First-principles data

| compound | functional | remark | result |
|---|---|---|---|
| amorphous (SiO₂)₀.₈₅₁(Y₂O₃)₀.₁₄₉ | r2SCAN+rVV10 | a learned potential made the glass | average Born effective charge of O -1.77 e; average Born effective charge of Si 3.23 e; average Born effective charge of Y 3.52 e |
| amorphous Y2Si2O7 | r2SCAN+rVV10 | a learned potential made the glass | average Born effective charge of O -1.97 e; average Born effective charge of Si 3.19 e; average Born effective charge of Y 3.70 e |
| amorphous (SiO₂)₀.₆₆₇(P₂O₅)₀.₁₇₃(B₂O₃)₀.₁₆ | r2SCAN+rVV10 | a learned potential made the glass; the cells have voids | average Born effective charge of B 2.37 e; average Born effective charge of O -1.56 e; average Born effective charge of P 3.43 e; average Born effective charge of Si 3.35 e |
| amorphous (SiO₂)₀.₅₉(Al₂O₃)₀.₁₀₂(B₂O₃)₀.₁₀₂(CaO)₀.₂₀₅ | r2SCAN+rVV10 | a learned potential made the glass | average Born effective charge of Al 2.69 e; average Born effective charge of B 2.23 e; average Born effective charge of Ca 2.35 e; average Born effective charge of O -1.67 e; average Born effective charge of Si 3.16 e |
| amorphous (ZnO)₀.₇₆₉(SnO₂)₀.₂₀₅(In₂O₃)₀.₀₂₆ | r2SCAN+rVV10 | a learned potential made the glass | average Born effective charge of In 3.18 e; average Born effective charge of O -2.07 e; average Born effective charge of Sn 3.88 e; average Born effective charge of Zn 2.12 e |
| amorphous Si65La35 oxynitride with 55% N | r2SCAN+rVV10 | a learned potential made the glass | average Born effective charge of La 4.04 e; average Born effective charge of N -2.57 e; average Born effective charge of O -2.24 e; average Born effective charge of Si 3.14 e |
| amorphous In₁₉Ge₁₃Sb₁₉Se₄₉ | r2SCAN+rVV10 | a learned potential made the glass | average Born effective charge of Ge 2.10 e; average Born effective charge of In 3.12 e; average Born effective charge of Sb 1.50 e; average Born effective charge of Se -2.33 e |
| amorphous (SiO₂)₀.₆₄(MgO)₀.₃₆ | r2SCAN+rVV10 | a learned potential made the glass | average Born effective charge of Mg 2.03 e; average Born effective charge of O -1.66 e; average Born effective charge of Si 3.11 e |
| amorphous Si₀.₆₇La₀.₃₃O₀.₉₃₇N₀.₅₉₉ | r2SCAN+rVV10 | a learned potential made the glass | average Born effective charge of La 4.05 e; average Born effective charge of N -2.43 e; average Born effective charge of O -2.13 e; average Born effective charge of Si 3.14 e |
| amorphous Si70B15La15 oxide | r2SCAN+rVV10 | a learned potential made the glass | average Born effective charge of B 2.26 e; average Born effective charge of La 3.80 e; average Born effective charge of O -1.73 e; average Born effective charge of Si 3.29 e |
| amorphous Ge₂₂As₁₄Te₁₁Se₅₃ | r2SCAN+rVV10 | a learned potential made the glass | average Born effective charge of As 1.41 e; average Born effective charge of Ge 2.37 e; average Born effective charge of Se -1.29 e; average Born effective charge of Te -0.43 e |
| amorphous (ZnO)₀.₅₇(HfO₂)₀.₁₈₃(SnO₂)₀.₁₇₂(In₂O₃)₀.₀₇₅ | r2SCAN+rVV10 | a learned potential made the glass | average Born effective charge of Hf 4.84 e; average Born effective charge of In 3.32 e; average Born effective charge of O -2.21 e; average Born effective charge of Sn 4.03 e; average Born effective charge of Zn 2.18 e |
| amorphous Al₀.₆La₀.₃₃Mg₀.₀₇O₁.₀₄₇N₀.₂₇₈ | r2SCAN+rVV10 | a learned potential made the glass | average Born effective charge of Al 2.58 e; average Born effective charge of La 3.97 e; average Born effective charge of Mg 2.02 e; average Born effective charge of N -2.51 e; average Born effective charge of O -2.20 e |
| amorphous (SnO₂)₀.₆₁₁(In₂O₃)₀.₂₇₁(Ga₂O₃)₀.₁₁₈ | r2SCAN+rVV10 | a learned potential made the glass | average Born effective charge of Ga 3.00 e; average Born effective charge of In 3.32 e; average Born effective charge of O -2.08 e; average Born effective charge of Sn 4.03 e |
| amorphous Si₀.₈₄Mg₀.₁₆O₁.₁₂N₀.₄₈ | r2SCAN+rVV10 | a learned potential made the glass | average Born effective charge of Mg 2.05 e; average Born effective charge of N -2.13 e; average Born effective charge of O -1.79 e; average Born effective charge of Si 3.22 e |
| amorphous (Bi₂O₃)₀.₁₁₇(SiO₂)₀.₁₁₂(TeO₂)₀.₇₇₁ | r2SCAN+rVV10 | a learned potential made the glass | average Born effective charge of Bi 4.39 e; average Born effective charge of O -2.21 e; average Born effective charge of Si 3.75 e; average Born effective charge of Te 4.15 e |
| amorphous (SiO₂)₀.₁₀₄(Al₂O₃)₀.₀₃₆(TeO₂)₀.₈₆ | r2SCAN+rVV10 | a learned potential made the glass | average Born effective charge of Al 3.16 e; average Born effective charge of O -2.14 e; average Born effective charge of Si 3.78 e; average Born effective charge of Te 4.34 e |
| amorphous Sb₄₂Se₅₈ | r2SCAN+rVV10 | a learned potential made the glass | average Born effective charge of Sb 3.03 e; average Born effective charge of Se -2.19 e |
| amorphous Si₅₂H₄₈ (at.%, mass density 2.115 g cm⁻³) | r2SCAN+rVV10 | a learned potential made the glass | average Born effective charge of H -0.61 e; average Born effective charge of Si 0.56 e |
| amorphous (SiO₂)₀.₆₆₇(K₂O)₀.₂(B₂O₃)₀.₁₃₃ | r2SCAN+rVV10 | a learned potential made the glass; the cells have voids | average Born effective charge of B 1.92 e; average Born effective charge of K 1.17 e; average Born effective charge of O -1.54 e; average Born effective charge of Si 3.02 e |
| amorphous (SiO₂)₀.₆₅₄(B₂O₃)₀.₁₅₁(P₂O₅)₀.₁₀₇(ZnO)₀.₀₈₈ | r2SCAN+rVV10 | a learned potential made the glass | average Born effective charge of B 2.29 e; average Born effective charge of O -1.57 e; average Born effective charge of P 3.45 e; average Born effective charge of Si 3.28 e; average Born effective charge of Zn 1.96 e |
| amorphous (In₂O₃)₀.₅₉(Ga₂O₃)₀.₂₂(Al₂O₃)₀.₁₉ | r2SCAN+rVV10 | a learned potential made the glass | average Born effective charge of Al 2.77 e; average Born effective charge of Ga 2.91 e; average Born effective charge of In 3.23 e; average Born effective charge of O -2.04 e |
| amorphous (In₂O₃)₀.₅₁₅(SnO₂)₀.₄₈₅ | r2SCAN+rVV10 | a learned potential made the glass | average Born effective charge of In 3.30 e; average Born effective charge of O -2.13 e; average Born effective charge of Sn 4.01 e |
| amorphous Ge₂₇Si₂₄Te₂₃Se₂₆ | r2SCAN+rVV10 | a learned potential made the glass | average Born effective charge of Ge 1.18 e; average Born effective charge of Se -1.64 e; average Born effective charge of Si 1.53 e; average Born effective charge of Te -1.13 e |